Calculated properties

According to HSE06 on r²SCAN+rVV10 geometries, h-BN-like AlN with 8.33% Lu substitution on the cation sublattice, layers constrained to be planar (lattice-matched in plane to wurtzite (0001), biaxially strained by +2%, one SQS supercell (Al44Lu4N48)) (remark: not checked against measurements) has a valence-band maximum (VBM) position vs. that of the WZ film, with energies lined up at the anions of 1.24 eV and an anion-aligned CBM shift from the wurtzite film of 0.50 eV.

At the HSE06 on r²SCAN+rVV10 geometries level, layered hexagonal (held flat) AlN with B on 8.33% of the cation sites (clamped to the wurtzite phase's (0001) plane at +1% biaxial strain, one quasi-random Al44B4N48 cell) (remark: not checked against measurements) shows a valence-band maximum (VBM) position vs. that of the WZ film, with energies lined up at the anions of 1.05 eV and an anion-aligned CBM shift from the wurtzite film of 0.32 eV.

At the HSE06 on r²SCAN+rVV10 geometries level, h-BN-like Al0.67Sc0.33N with 16.7% B substitution on the cation sublattice, layers constrained to be planar (lattice-matched in plane to wurtzite (0001), biaxially strained by +2%, one SQS supercell (Al24Sc16B8N48)) (remark: not checked against measurements) shows a valence-band maximum (VBM) position vs. that of the WZ film, with energies lined up at the anions of 0.60 eV and an anion-aligned CBM shift from the wurtzite film of 0.25 eV.

At the HSE06 on r²SCAN+rVV10 geometries level, (Mg, Ta) co-doped layered hexagonal AlN with 16.7% Mg and 8.33% Ta on the cation sites, layers held flat (lattice-matched in plane to wurtzite (0001), biaxially strained by 0%, one SQS supercell (Al36Mg8Ta4N48)) (remark: not checked against measurements) shows a valence-band maximum (VBM) position vs. that of the WZ film, with energies lined up at the anions of 0.98 eV and an anion-aligned CBM shift from the wurtzite film of -0.71 eV.

According to HSE06 on r²SCAN+rVV10 geometries, layered hexagonal (held flat) AlN with Mg on 25% of the cation sites and Ta on 12.5% of the cation sites (clamped to the wurtzite phase's (0001) plane at -2% biaxial strain, one quasi-random Al30Mg12Ta6N48 cell) (remark: not checked against measurements) has a valence-band maximum (VBM) position vs. that of the WZ film, with energies lined up at the anions of 0.33 eV and an anion-aligned CBM shift from the wurtzite film of -0.70 eV.

According to HSE06 on r²SCAN+rVV10 geometries, h-BN-like GaN with 8.33% Y substitution on the cation sublattice, layers constrained to be planar (lattice-matched in plane to wurtzite (0001), biaxially strained by +3%, one SQS supercell (Ga44Y4N48)) (remark: not checked against measurements) has a valence-band maximum (VBM) position vs. that of the WZ film, with energies lined up at the anions of 0.39 eV and an anion-aligned CBM shift from the wurtzite film of 0.28 eV.

According to HSE06 on r²SCAN+rVV10 geometries, layered hexagonal (held flat) AlN with Lu on 16.7% of the cation sites (clamped to the wurtzite phase's (0001) plane at -3% biaxial strain, one quasi-random Al40Lu8N48 cell) (remark: not checked against measurements) has a valence-band maximum (VBM) position vs. that of the WZ film, with energies lined up at the anions of 0.98 eV and an anion-aligned CBM shift from the wurtzite film of -0.13 eV.

According to HSE06 on r²SCAN+rVV10 geometries, h-BN-like GaN with 16.7% La substitution on the cation sublattice, layers constrained to be planar (lattice-matched in plane to wurtzite (0001), biaxially strained by -2%, one SQS supercell (Ga40La8N48)) (remark: not checked against measurements) has a valence-band maximum (VBM) position vs. that of the WZ film, with energies lined up at the anions of 0.12 eV and an anion-aligned CBM shift from the wurtzite film of -0.39 eV.

At the HSE06 on r²SCAN+rVV10 geometries level, layered hexagonal (held flat) AlN with Sc on 27.1% of the cation sites (clamped to the wurtzite phase's (0001) plane at 0% biaxial strain, one quasi-random Al35Sc13N48 cell) (remark: not checked against measurements) shows a valence-band maximum (VBM) position vs. that of the WZ film, with energies lined up at the anions of 1.52 eV and an anion-aligned CBM shift from the wurtzite film of -0.51 eV.

At the HSE06 on r²SCAN+rVV10 geometries level, h-BN-like Al0.75Sc0.25N with 8.33% B substitution on the cation sublattice, layers constrained to be planar (lattice-matched in plane to wurtzite (0001), biaxially strained by 0%, one SQS supercell (Al32Sc12B4N48)) (remark: not checked against measurements) shows a valence-band maximum (VBM) position vs. that of the WZ film, with energies lined up at the anions of 0.24 eV and an anion-aligned CBM shift from the wurtzite film of -0.16 eV.

According to HSE06 on r²SCAN+rVV10 geometries, h-BN-like Al0.67Sc0.33N with 8.33% B substitution on the cation sublattice, layers constrained to be planar (lattice-matched in plane to wurtzite (0001), biaxially strained by +2%, one SQS supercell (Al28Sc16B4N48)) (remark: not checked against measurements) has a valence-band maximum (VBM) position vs. that of the WZ film, with energies lined up at the anions of 0.60 eV and an anion-aligned CBM shift from the wurtzite film of -0.24 eV.

At the HSE06 on r²SCAN+rVV10 geometries level, h-BN-like ZnO with 16.7% Mg substitution on the cation sublattice, layers constrained to be planar (lattice-matched in plane to wurtzite (0001), biaxially strained by +2%, one SQS supercell (Zn40Mg8O48)) (remark: not checked against measurements) shows a valence-band maximum (VBM) position vs. that of the WZ film, with energies lined up at the anions of 0.08 eV and an anion-aligned CBM shift from the wurtzite film of 0.43 eV.

According to HSE06 on r²SCAN+rVV10 geometries, h-BN-like Al0.75Sc0.25N with 16.7% La substitution on the cation sublattice, layers constrained to be planar (lattice-matched in plane to wurtzite (0001), biaxially strained by +2%, one SQS supercell (Al28Sc12La8N48)) (remark: not checked against measurements) has a valence-band maximum (VBM) position vs. that of the WZ film, with energies lined up at the anions of 0.54 eV and an anion-aligned CBM shift from the wurtzite film of -0.48 eV.

According to HSE06 on r²SCAN+rVV10 geometries, h-BN-like AlN with 16.7% Sc substitution on the cation sublattice, layers constrained to be planar (lattice-matched in plane to wurtzite (0001), biaxially strained by 0%, one SQS supercell (Al40Sc8N48)) (remark: not checked against measurements) has a valence-band maximum (VBM) position vs. that of the WZ film, with energies lined up at the anions of 1.55 eV and an anion-aligned CBM shift from the wurtzite film of -0.41 eV.

According to HSE06 on r²SCAN+rVV10 geometries, layered hexagonal (held flat) GaN with B on 16.7% of the cation sites (clamped to the wurtzite phase's (0001) plane at -3% biaxial strain, one quasi-random Ga40B8N48 cell) (remark: not checked against measurements) has a valence-band maximum (VBM) position vs. that of the WZ film, with energies lined up at the anions of -0.34 eV and an anion-aligned CBM shift from the wurtzite film of -0.91 eV.

At the HSE06 on r²SCAN+rVV10 geometries level, h-BN-like GaN with 4.17% B substitution on the cation sublattice, layers constrained to be planar (lattice-matched in plane to wurtzite (0001), biaxially strained by +1%, one SQS supercell (Ga46B2N48)) (remark: not checked against measurements) shows a valence-band maximum (VBM) position vs. that of the WZ film, with energies lined up at the anions of 0.12 eV and an anion-aligned CBM shift from the wurtzite film of 0.12 eV.

At the HSE06 on r²SCAN+rVV10 geometries level, h-BN-like GaN with 16.7% Lu substitution on the cation sublattice, layers constrained to be planar (lattice-matched in plane to wurtzite (0001), biaxially strained by -1%, one SQS supercell (Ga40Lu8N48)) (remark: not checked against measurements) shows a valence-band maximum (VBM) position vs. that of the WZ film, with energies lined up at the anions of 0.44 eV and an anion-aligned CBM shift from the wurtzite film of 0.09 eV.

According to HSE06 on r²SCAN+rVV10 geometries, layered hexagonal (held flat) GaN with Y on 33.3% of the cation sites (clamped to the wurtzite phase's (0001) plane at +3% biaxial strain, one quasi-random Ga32Y16N48 cell) (remark: not checked against measurements) has a valence-band maximum (VBM) position vs. that of the WZ film, with energies lined up at the anions of 0.45 eV and an anion-aligned CBM shift from the wurtzite film of 0.12 eV.

According to HSE06 on r²SCAN+rVV10 geometries, h-BN-like Al0.75Sc0.25N with 8.33% La substitution on the cation sublattice, layers constrained to be planar (lattice-matched in plane to wurtzite (0001), biaxially strained by -2%, one SQS supercell (Al32Sc12La4N48)) (remark: not checked against measurements) has a valence-band maximum (VBM) position vs. that of the WZ film, with energies lined up at the anions of 0.68 eV and an anion-aligned CBM shift from the wurtzite film of -0.45 eV.

According to HSE06 on r²SCAN+rVV10 geometries, layered hexagonal (held flat) AlN with B on 4.17% of the cation sites (clamped to the wurtzite phase's (0001) plane at 0% biaxial strain, one quasi-random Al46B2N48 cell) (remark: not checked against measurements) has a valence-band maximum (VBM) position vs. that of the WZ film, with energies lined up at the anions of 1.32 eV and an anion-aligned CBM shift from the wurtzite film of 0.47 eV.

According to HSE06 on r²SCAN+rVV10 geometries, h-BN-like GaN with 25% Sc substitution on the cation sublattice, layers constrained to be planar (lattice-matched in plane to wurtzite (0001), biaxially strained by 0%, one SQS supercell (Ga36Sc12N48)) (remark: not checked against measurements) has a valence-band maximum (VBM) position vs. that of the WZ film, with energies lined up at the anions of 0.72 eV and an anion-aligned CBM shift from the wurtzite film of 0.28 eV.

According to HSE06 on r²SCAN+rVV10 geometries, h-BN-like Al0.75Sc0.25N with 16.7% Ga substitution on the cation sublattice, layers constrained to be planar (lattice-matched in plane to wurtzite (0001), biaxially strained by -2%, one SQS supercell (Al28Sc12Ga8N48)) (remark: not checked against measurements) has a valence-band maximum (VBM) position vs. that of the WZ film, with energies lined up at the anions of 1.43 eV and an anion-aligned CBM shift from the wurtzite film of -0.31 eV.

At the HSE06 on r²SCAN+rVV10 geometries level, h-BN-like AlN with 8.33% Sc substitution on the cation sublattice, layers constrained to be planar (lattice-matched in plane to wurtzite (0001), biaxially strained by -1%, one SQS supercell (Al44Sc4N48)) (remark: not checked against measurements) shows a valence-band maximum (VBM) position vs. that of the WZ film, with energies lined up at the anions of 1.67 eV and an anion-aligned CBM shift from the wurtzite film of -0.15 eV.